1. InGaZnO4 (amorphous, quench rate = 270 K/ps), Zn atom (bonded to 5 O; 3.87 Å from the defect) at interstitial H (charge -1; as a hydroxyl; nearest metals Zn at 2.2 Å, Zn at 2.3 Å, In at 2.5 Å, In at 2.6 Å and In at 2.7 Å): LAK on r²SCAN geometries (remark: such values missed their lab check; a learned potential made the glass; metals trap two of the electrons, and in HSE06 such forms are almost never as stable as charge +1; includes a lasting rearrangement of the glass) ⁶⁷Zn quadrupole coupling C_Q (eQV_zz/h) 21.0 MHz